Computed values

ωB97M-V//ωB97X-D3(BJ) run on gas-phase dissociative electron attachment e⁻ + MoF5(NHtBu) → MoF5 + NHtBu⁻ (remark: not checked against measurements) finished: thermochemical reaction threshold ΔE(0 K) = 1.25 eV
DFT (r2SCAN) run on amorphous 2:1:2 indium-gallium-zinc oxide, O atom (bonded to 1 In and 3 Zn; 3.50 Å from the defect) at an O vacancy (charge 0; the missing O was bonded to 2 In and 2 Zn; nearest metals Zn at 1.6 Å, Zn at 1.7 Å, In at 1.9 Å, In at 2.6 Å and Ga at 3.4 Å) (remark: not checked against measurements; a learned potential made the glass; with the core hole its sign may differ) finished: initial-state ΔBE(O 1s) vs. the O mean in the defect-free film = 0.21 eV, O 1s binding energy shift without final-state effects, relative to the same atom in the absence of the defect = -0.22 eV
PBEsol on HSE06 geometries run on nitrided SiO2 on (001) silicon, Si dangling bond (backed by three Si) (charge -1; 1.0 Å into the Si from the interface; nearest its centre are Si at 0.0 Å, Si at 2.4 Å and Si at 2.4 Å) in a stack (remark: atoms' shifts narrowly missed their lab check; one small model of the interface) finished: initial-state O 1s BE with the defect minus that without it, for one atom 3.8 Å from the defect center = -0.38 eV, defect-induced Si 2p XPS binding energy shift in the initial-state approximation for the one atom of the lower-valued of 2 types located 3.9 Å from the center of the defect = -0.45 eV, defect-induced initial-state Si 2p binding-energy shift for one atom 3.9 Å from the defect center (higher-valued of 2 site types at that distance) = -0.34 eV, initial-state O 1s BE with the defect minus that without it, for one atom 3.9 Å from the defect center = -0.35 eV, average initial-state Si 2p BE shift due to the defect for 3 atoms 4.0 Å from its center = -0.37 eV
RPBE at r2SCAN's lattice run on 4H-SiC (P63mc), interstitial C next to interstitial H, 4H polytype, charge -1, C1 symmetry, local vibrational mode: the 2nd highest of 7 found about its light atoms, a bend or wag of H across its bond to C (remark: further local modes may be missing) finished: harmonic vibrational wavenumber = 1413 cm⁻¹
optB88-vdW//rev-vdW-DF2 run on Rh(C2H4)2/Rh(111) adsorption system (remark: the same calculation in rev-vdW-DF2 missed its lab check) finished: ΔEf (vs. Rh(s), CH4(g), H2(g)) = 3.42 eV
PBE0-D3(BJ) on r2SCAN+rVV10 geometries run on amorphous SiO2 network, one Ne atom, at one cell's lowest site, centred 3.07 Å from the nearest atom of the undisturbed glass, closest contact Ne to O 3.09 Å (remark: not checked against measurements; a learned potential made the glass) finished: energy of solution from the gas phase (negative if energetically favourable) = -0.10 eV
DFT (r2SCAN) run on cubic Nb (niobium) (Im-3m), O interstitial finished: point-defect relaxation volume from a 216-site supercell calculation = 6.9 Å^3, distance from the point-defect atom to the closest niobium atom = 2.05 Å, net atomic charge of the O defect atom from Bader analysis = -1.39 e
ωB97M-V//ωB97X-D3(BJ) run on gas-phase cleavage of the parent ion TaH2Cl2⁺ into the fragment ion TaH2Cl⁺ and atomic Cl (remark: not checked against measurements) finished: reaction energy for dissociation at 0 K = 5.01 eV
transition-state theory on optB88-vdW//r2SCAN+rVV10 run on bare TiN(100) surface, reaction MoOCl4 → MoOCl3* + Cl* at a full inhibitor layer of butylphosphonic acid (bound by BuPO3H2 → PC4H10O3* + ½ H2; 5.6 per nm²), 1.78 nm² cell, gas at 10 Pa (remark: not checked against measurements; a surface atom is drawn up, over an unknown barrier; each molecule is taken to wait as the bound ion; from a constrained structure, not a true saddle; its electronic state is in doubt; with estimated vibrations) finished: log10 of the reaction probability at 400 °C = -42.6
DD-PBE0 run on molecular O2 at an interstitial site in a-Ga-Zn-O (Ga:Zn atomic ratio 5:1), at a site beside a void where it rests at charge 0 as a triplet O2 molecule, with O bonded to Zn at 2.46 Å, and O bonded to no metal (remark: a learned potential made the glass; not checked against measurements, and a related check on crystals missed; one site in one model) finished: (0/-2) charge transition level below the CBM = 1.63 eV, (0/-1) charge transition level below the CBM = 1.67 eV, (-1/-2) charge transition level below the CBM = 1.59 eV
r2SCAN+rVV10 run on SiOₓ (amorphous, x = 1.75, cell formula Si40O70), one H2 molecule, at one cell's bottleneck, in a ring of 7 Si and 5 O atoms, centred 1.91 Å from the nearest atom of the undisturbed glass, closest contact H to O 2.19 Å (remark: the glass is a bond-switching model) finished: site-to-site jump distance across the barrier = 8.2 Å, maximum displacement of any glass atom between the initial and final states of the hop = 0.0 Å, ETS − E(shallower site) for that single hop at coarser settings = 0.64 eV, single-hop migration barrier from the deeper site (coarser settings) = 0.65 eV
RPBE//r2SCAN+rVV10 run on initially bare Cu(100), after adsorbing 1.0 O per nm², reaction O(g) → O(surface), 1.01 nm² cell (remark: r2SCAN+rVV10 missed its lab check) finished: mean ΔE_rxn from zero up to this coverage = -4.41 eV